* leonardsenite (MgAlF5·2H2O): DFT (r2SCAN) B/G 1.63, longitudinal sound velocity 7.15 km s⁻¹, transverse sound velocity 4.15 km s⁻¹, average sound velocity 4.61 km s⁻¹, TD 655 K, glass limit of κ_lat 2.0 W m⁻¹ K⁻¹
* SrPtCd in Pnma: DFT (r2SCAN) (remark: metallic, and in good metals electrons carry most of the heat) B/G 2.59, longitudinal sound velocity 3.35 km s⁻¹, transverse sound velocity 1.69 km s⁻¹, average sound velocity 1.89 km s⁻¹, TD 195 K, glass limit of κ_lat 0.45 W m⁻¹ K⁻¹